Computed values

[DFT-r2SCAN] SbP2O7 (No. 4): ρ = 3.48 g/cc